Computed values

* Al2C3Nb [#166]: PET-MAD, harmonic, on a structure that the potential relaxed and DFT didn't lowest optical phonon at Γ (negative if imaginary) by a learned potential 51 cm⁻¹, highest phonon at Γ without the LO shift by a learned potential 1882 cm⁻¹, lowest phonon among the waves that double the cell (negative if imaginary) by a learned potential 17 cm⁻¹, most imaginary phonon (negative, or 0 if there is none) by a learned potential 0 cm⁻¹, top of the phonon spectrum by a learned potential 1882 cm⁻¹, mean phonon frequency by a learned potential 463 cm⁻¹
* O4Ru3 [#10]: PET-OMat, harmonic, on a structure that the potential relaxed and DFT didn't lowest optical phonon at Γ (negative if imaginary) by a learned potential 19 cm⁻¹, highest phonon at Γ without the LO shift by a learned potential 673 cm⁻¹, lowest phonon among the waves that double the cell (negative if imaginary) by a learned potential -107 cm⁻¹, most imaginary phonon (negative, or 0 if there is none) by a learned potential -107 cm⁻¹, top of the phonon spectrum by a learned potential 674 cm⁻¹
* IrSe5Y2 [#8]: PET-MAD, harmonic, on a structure that the potential relaxed and DFT didn't lowest optical phonon at Γ (negative if imaginary) by a learned potential 6 cm⁻¹, highest phonon at Γ without the LO shift by a learned potential 285 cm⁻¹, lowest phonon among the waves that double the cell (negative if imaginary) by a learned potential 3 cm⁻¹, most imaginary phonon (negative, or 0 if there is none) by a learned potential 0 cm⁻¹, top of the phonon spectrum by a learned potential 285 cm⁻¹, mean phonon frequency by a learned potential 147 cm⁻¹
* BIr4 [#11]: PET-MAD, harmonic, on a structure that the potential relaxed and DFT didn't lowest optical phonon at Γ (negative if imaginary) by a learned potential 6 cm⁻¹, highest phonon at Γ without the LO shift by a learned potential 727 cm⁻¹, lowest phonon among the waves that double the cell (negative if imaginary) by a learned potential 2 cm⁻¹, most imaginary phonon (negative, or 0 if there is none) by a learned potential 0 cm⁻¹, top of the phonon spectrum by a learned potential 727 cm⁻¹, mean phonon frequency by a learned potential 225 cm⁻¹
* In2Ge3N4 [C2/m]: a learned potential, harmonic, on a structure that the potential relaxed and DFT didn't lowest optical phonon at Γ (negative if imaginary) by a learned potential 5 cm⁻¹, highest phonon at Γ without the LO shift by a learned potential 953 cm⁻¹, lowest phonon among the waves that double the cell (negative if imaginary) by a learned potential -6 cm⁻¹, top of the phonon spectrum by a learned potential 966 cm⁻¹
* MoN4Sc4 [#129]: PET-OMat, harmonic, on a structure that the potential relaxed and DFT didn't lowest optical phonon at Γ (negative if imaginary) by a learned potential 20 cm⁻¹, highest phonon at Γ without the LO shift by a learned potential 611 cm⁻¹, lowest phonon among the waves that double the cell (negative if imaginary) by a learned potential 10 cm⁻¹, most imaginary phonon (negative, or 0 if there is none) by a learned potential 0 cm⁻¹, top of the phonon spectrum by a learned potential 619 cm⁻¹, mean phonon frequency by a learned potential 344 cm⁻¹
* bismuth(III) oxide [#143]: a learned potential, harmonic, on a structure that the potential relaxed and DFT didn't lowest optical phonon at Γ (negative if imaginary) by a learned potential 37 cm⁻¹, highest phonon at Γ without the LO shift by a learned potential 583 cm⁻¹, lowest phonon among the waves that double the cell (negative if imaginary) by a learned potential 32 cm⁻¹, most imaginary phonon (negative, or 0 if there is none) by a learned potential 0 cm⁻¹, top of the phonon spectrum by a learned potential 649 cm⁻¹, mean phonon frequency by a learned potential 255 cm⁻¹
* Al2As2Sn [#156]: PET-MAD, harmonic, on a structure that the potential relaxed and DFT didn't lowest optical phonon at Γ (negative if imaginary) by a learned potential 6 cm⁻¹, highest phonon at Γ without the LO shift by a learned potential 389 cm⁻¹, lowest phonon among the waves that double the cell (negative if imaginary) by a learned potential -16 cm⁻¹, most imaginary phonon (negative, or 0 if there is none) by a learned potential -16 cm⁻¹, top of the phonon spectrum by a learned potential 389 cm⁻¹
* Ca3Zn2O5 [Pbam]: PET-MAD, harmonic, on a structure that the potential relaxed and DFT didn't lowest optical phonon at Γ (negative if imaginary) by a learned potential 20 cm⁻¹, highest phonon at Γ without the LO shift by a learned potential 692 cm⁻¹, lowest phonon among the waves that double the cell (negative if imaginary) by a learned potential 17 cm⁻¹, most imaginary phonon (negative, or 0 if there is none) by a learned potential 0 cm⁻¹, top of the phonon spectrum by a learned potential 692 cm⁻¹, mean phonon frequency by a learned potential 294 cm⁻¹
* Ga3P2Rh [#8]: PET-MAD, harmonic, on a structure that the potential relaxed and DFT didn't lowest optical phonon at Γ (negative if imaginary) by a learned potential 13 cm⁻¹, highest phonon at Γ without the LO shift by a learned potential 407 cm⁻¹, lowest phonon among the waves that double the cell (negative if imaginary) by a learned potential 6 cm⁻¹, most imaginary phonon (negative, or 0 if there is none) by a learned potential 0 cm⁻¹, top of the phonon spectrum by a learned potential 407 cm⁻¹, mean phonon frequency by a learned potential 212 cm⁻¹
* InMo2N3 [P-6m2]: PET-MAD, harmonic, on a structure that the potential relaxed and DFT didn't lowest optical phonon at Γ (negative if imaginary) by a learned potential 52 cm⁻¹, highest phonon at Γ without the LO shift by a learned potential 725 cm⁻¹, lowest phonon among the waves that double the cell (negative if imaginary) by a learned potential 41 cm⁻¹, most imaginary phonon (negative, or 0 if there is none) by a learned potential 0 cm⁻¹, top of the phonon spectrum by a learned potential 736 cm⁻¹, mean phonon frequency by a learned potential 365 cm⁻¹
* Ga3Te2 [#164]: PET-MAD, harmonic, on a structure that the potential relaxed and DFT didn't lowest optical phonon at Γ (negative if imaginary) by a learned potential 2 cm⁻¹, highest phonon at Γ without the LO shift by a learned potential 290 cm⁻¹, lowest phonon among the waves that double the cell (negative if imaginary) by a learned potential 1 cm⁻¹, most imaginary phonon (negative, or 0 if there is none) by a learned potential 0 cm⁻¹, top of the phonon spectrum by a learned potential 290 cm⁻¹, mean phonon frequency by a learned potential 131 cm⁻¹